Simulation summary

r²SCAN run on B2Te2O7 in C2, No. 5 finished: formation energy = -1.73 eV per atom
r2SCAN+rVV10 run on Ba2IrO5 in P4/mmm finished: volume = 16.7 Å³ per atom
r2SCAN+rVV10 run on MgIrO3 in R-3, No. 148 (remark: the magnetic order is undecided) finished: largest atomic moment = 0.52 μB, magnetisation = 0.22 T, lead of parallel spins over the best other order = 0.0 meV per magnetic atom
HSE run on Li3MnFe2F12 in I41md, No. 109 finished: net magnetic moment = 0.00 μB per atom
r²SCAN run on CuWO3F2 in P21/m, No. 11 finished: density = 6.23 g/cm³, cohesive energy = 5.29 eV/atom
r2SCAN+rVV10 run on Li3TaS4 in I-42m, No. 121 finished: formation energy = -1.34 eV per atom
r2SCAN+D4 run on C4O2N4S2 in P-1, No. 2 finished: net magnetic moment = 0.00 μB per atom
r²SCAN run on K2NbHO3 in I4mm finished: density = 3.39 g/cm³, energy above competing phases = -18 meV/atom
HSEsol run on CsCd2Cl5 in P-3m1, No. 164 finished: volume = 28.4 Å³ per atom
r2SCAN+rVV10 run on Mn2NiGa in Pmma, No. 51 finished: net magnetic moment = 0.00 μB per atom
r2SCAN+rVV10 run on Rb2K4SbP in R-3m, No. 166 finished: net magnetic moment = 0.00 μB per atom
G0W0 with spin-orbit coupling run on RbTl4F5 in I4/m, No. 87 finished: calculated band gap = 4.60 eV